Calculated properties

r²SCAN gives Bi2Pd2ZrMg (No. 122) a CIELAB lightness L* of 76, a CIELAB a* of 1, a color parameter b* of 0.00 and a CIELAB chroma C* of 1.
r²SCAN gives Au4Sr2Ba3 (No. 12) a CIELAB lightness L* of 88, a CIELAB a* of -4, a color parameter b* of 1 and a CIELAB chroma C* of 4.
r²SCAN predicts that GaCuPtPd (No. 216) has a CIELAB lightness L* of 79, a CIELAB a* of 1, a color parameter b* of 10 and a CIELAB chroma C* of 10.
r²SCAN predicts that CoY3Sr (No. 221) has a CIELAB lightness L* of 77, a CIELAB a* of 7, a color parameter b* of -4 and a CIELAB chroma C* of 7.
r²SCAN predicts that CuBSe2 (C2/m) has a CIELAB lightness L* of 54, a CIELAB a* of 21, a color parameter b* of 11 and a CIELAB chroma C* of 23.
r²SCAN gives Pt3RhSi4 (No. 6) a CIELAB lightness L* of 71, a CIELAB a* of 1, a color parameter b* of -3 and a CIELAB chroma C* of 3.
r²SCAN gives GaIr2CaAs (No. 129) a CIELAB lightness L* of 75, a CIELAB a* of 3, a color parameter b* of -3 and a CIELAB chroma C* of 4.
r²SCAN gives CuIn2Ga8 (P4/mmm) a CIELAB lightness L* of 93, a CIELAB a* of 2, a color parameter b* of -1 and a CIELAB chroma C* of 2.
r²SCAN predicts that TaZrC (No. 156) has a CIELAB lightness L* of 74, a CIELAB a* of 0.00, a color parameter b* of 5 and a CIELAB chroma C* of 5.
r²SCAN gives Al2La3Ge4 (No. 12) a CIELAB lightness L* of 77, a CIELAB a* of 2, a color parameter b* of 2 and a CIELAB chroma C* of 3.
r²SCAN gives Eu2Si (No. 62) a CIELAB lightness L* of 73, a CIELAB a* of 0.00, a color parameter b* of 1 and a CIELAB chroma C* of 1.
r²SCAN gives La3MgAg2 (P4/mmm) a CIELAB lightness L* of 79, a CIELAB a* of -5, a color parameter b* of 6 and a CIELAB chroma C* of 8.
r²SCAN gives Hf6NbIr5 (Cmmm) a CIELAB lightness L* of 78, a CIELAB a* of -1, a color parameter b* of 3 and a CIELAB chroma C* of 3.
r²SCAN gives GaSc3N (No. 221) a CIELAB lightness L* of 75, a CIELAB a* of 8, a color parameter b* of -6 and a CIELAB chroma C* of 10.
r2SCAN+rVV10 gives Bi2PdBa (No. 63) a CIELAB lightness L* of 73, a CIELAB a* of 4, a color parameter b* of 4 and a CIELAB chroma C* of 6.
r²SCAN gives Cr2V (No. 139) a CIELAB lightness L* of 80, a CIELAB a* of -2, a color parameter b* of 0.00 and a CIELAB chroma C* of 2.